Simulation summary

| formula | case | theory | remark | result |
|---|---|---|---|---|
| otherwise H-terminated Si(110) | band of the Si-H stretch of SiH bonded to three Si (2 modes per cell) at the reacting site before the step SiH3* → SiH* + H2(g) (at two bonded surface atoms (Si-SiH3 and Si-H)), in-plane cell area of 1.3 nm² | rev-vdW-DF2 | not checked against measurements | infrared intensity I<sub>⊥</sub> (per cell, field perpendicular to the surface plane) 15 km/mol |
| alpha-cristobalite SiO<sub>2</sub> (101) surface carrying 4.9 × 10¹⁴ NH<sub>2</sub>/cm² | band of the twist of NH2 bonded to Hf and Si (mixed with the rock of NH2 bonded to Hf and Si; one mode per cell) at the reacting site after the step N-H* + Hf(NEtMe)4 → N-Hf(NEtMe)3* + HNEtMe, in-plane cell area of 1.6 nm² | PBEsol | not checked against measurements; one of several forms of this termination; the product may have lower forms; rough, from few k-points | infrared intensity per cell, sum of the two in-plane polarizations 0.4 km/mol |